monoclinic Ge4Sn4S2Te5Se (P2/m); DFT (r2SCAN); density 5.994 g/cm³; mean distance to the nearest neighbour 2.929 Å; lattice constant a 7.306 Å; lattice constant b 4.227 Å; lattice constant c 14.08 Å; β of the conventional cell 99.88 °
NbMo6Cr (Cmmm); SevenNet-0 (machine-learned potential); volume 16 Å³/atom
trigonal PbCdTe2 (P3m1); rSCAN; volume 41 Å³/atom
cubic PbNbO3 (Pm-3m); DFT (r2SCAN); volume 13 Å³/atom